Simulation summary

compound	space group	system	functional	remark	result	experiment
Cu3GeO4	Cm	-	vdW-DF2	-	density of states within about 0.2 eV of the Fermi level 0.525 states/eV per atom	-
hexagonal antiperovskite NaBa₃N	-	+4.5% shear, axes [0001] and [1-100]	PBEsol	-	density of states within about 0.2 eV of the Fermi level 0.773 states/eV per atom; energy relative to the unstrained cell 0.277 meV/atom; shear stress 0.053 GPa	-
YNiAl	P-62m, No. 189	-	PBE	-	density of states within about 0.2 eV of the Fermi level 0.756 states/eV per atom	-
TiVWN₃	P3m1, No. 156	-	PBE	-	density of states within about 0.2 eV of the Fermi level 0.511 states/eV per atom	-
MnFe₂Ni₃	P4/mmm, No. 123	biaxially strained by +0.5% in the (001) plane	PBEsol	-	density of states within about 0.2 eV of the Fermi level 1.019 states/eV per atom; spin polarisation near the Fermi level 23.49 %; largest spin moment on one atom 2.497 μB; energy relative to the unstrained cell 0.483 meV/atom; mean in-plane stress, positive in tension 1.585 GPa	-
RuMnS₄	Cmmm, No. 65	-	PBEsol	not the ground state	density of states within about 0.2 eV of the Fermi level 0.830 states/eV per atom; spin polarisation near the Fermi level 9.59 %; largest spin moment on one atom 2.164 μB	-
GePbCSn	P3m1, No. 156	-	PBEsol+SOC	-	density of states within about 0.2 eV of the Fermi level 0.496 states/eV per atom; mean Fermi velocity 6.570 10⁵ m/s	-
h-TiAl₂	-	+3.6% shear, axes [010] and [100]	PBE	-	density of states within about 0.2 eV of the Fermi level 0.440 states/eV per atom; energy relative to the unstrained cell 5.209 meV/atom; shear stress 2.918 GPa	-
HfTiSe₂Te₂	P3m1, No. 156	-	SCAN	-	density of states within about 0.2 eV of the Fermi level 0.279 states/eV per atom	-
CeVO₃	Pm-3m, No. 221	-	PBEsol	-	density of states within about 0.2 eV of the Fermi level 1.546 states/eV per atom; spin polarisation near the Fermi level 71.74 %; largest spin moment on one atom 0.983 μB	-
InAlO₃	Pm-3m, No. 221	-	PBE+rVV10L	-	density of states within about 0.2 eV of the Fermi level 0.271 states/eV per atom	-
FeAg	P4/mmm	on the lattice of FePt	PBEsol	-	density of states within about 0.2 eV of the Fermi level 0.894 states/eV per atom; mean Fermi velocity 3.695 10⁵ m/s; spin polarisation near the Fermi level -70.10 %; largest spin moment on one atom 2.820 μB	-
LaNbCoAu	Amm2, No. 38	-	PBEsol	-	density of states within about 0.2 eV of the Fermi level 0.878 states/eV per atom; mean Fermi velocity 3.011 10⁵ m/s	-
GdPtHgCd	F-43m, No. 216	+0.8% strain applied along the [111] axis	PBE	-	density of states within about 0.2 eV of the Fermi level 0.606 states/eV per atom; mean Fermi velocity 6.499 10⁵ m/s; spin polarisation near the Fermi level -2.07 %; largest spin moment on one atom 6.969 μB; energy relative to the unstrained cell 0.185 meV/atom; uniaxial stress, positive in tension 0.379 GPa	-
PtNiGeSi	Pm, No. 6	at 5 gigapascals	optB88-vdW	-	density of states within about 0.2 eV of the Fermi level 0.357 states/eV per atom	-
alpha-W	-	-	PBEsol	-	density of states within about 0.2 eV of the Fermi level 0.462 states/eV per atom; mean Fermi velocity 8.237 10⁵ m/s; shear modulus (Hill average) 156.9 GPa; Young's modulus (Hill average) 405.1 GPa; elastic constant C11 547.0 GPa; elastic constant C12 211.2 GPa	shear modulus 160.6 GPa (bcc), Young's modulus 407 GPa (bcc, 298 K), C11 501 GPa (bcc, single crystal, 298 K), C12 205.8 GPa (single crystal, 293 K, ultrasonic)
Li₂InPb	Fm-3m, No. 225	biaxially strained by +3% in the (001) plane	PBE	doubtful: the k-mesh, or the interpolation on it, may be too coarse	density of states within about 0.2 eV of the Fermi level 0.387 states/eV per atom; mean Fermi velocity 10.13 10⁵ m/s	-
TiWCo₄	F-43m, No. 216	-3% strain applied along the [110] axis	PBE	-	density of states within about 0.2 eV of the Fermi level 1.577 states/eV per atom; spin polarisation near the Fermi level -18.37 %; largest spin moment on one atom 0.512 μB; energy relative to the unstrained cell 11.58 meV/atom; uniaxial stress, positive in tension -10.08 GPa	-
ordered Hf₀.₅Ti₀.₅Si	Pmc2₁, No. 26	-1% strain applied along the [010] axis	PBEsol	-	density of states within about 0.2 eV of the Fermi level 0.264 states/eV per atom; energy relative to the unstrained cell 1.490 meV/atom; uniaxial stress, positive in tension -2.880 GPa	-
ZrTi2N3	P-3m1	-3% biaxial strain in the (0001) plane	PBE	-	density of states within about 0.2 eV of the Fermi level 0.355 states/eV per atom	-
CoNbAl6	C2/m	-	PBE	-	density of states within about 0.2 eV of the Fermi level 0.418 states/eV per atom	-
MoC	P63/mmc	at 10 GPa	PBEsol	-	density of states within about 0.2 eV of the Fermi level 0.369 states/eV per atom	-
NbMo	P2/m	-	PBE+D2	-	density of states within about 0.2 eV of the Fermi level 0.638 states/eV per atom	-
Sn₃Sb₂	Pn-3m, No. 224	biaxially strained by +1% in the (001) plane	WC	doubtful: the k-mesh, or the interpolation on it, may be too coarse	density of states within about 0.2 eV of the Fermi level 0.311 states/eV per atom	-